First-principles data

NaSnBi [P63mc] by PBEsol+SOC → average DOS within approximately ±0.2 eV of the Fermi level 0.193 states/eV per atom
ScTiP2 [R-3m] by PBEsol+SOC → average DOS within approximately ±0.2 eV of the Fermi level 0.504 states/eV per atom, ⟨v_F⟩ 4.390 10⁵ m/s
Nb2RhCu3Al2 [P3m1] by HSE06 → average DOS within approximately ±0.2 eV of the Fermi level 0.387 states/eV per atom
AlTe [Fm-3m] by PBEsol → average DOS within approximately ±0.2 eV of the Fermi level 0.436 states/eV per atom, ⟨v_F⟩ 10.03 10⁵ m/s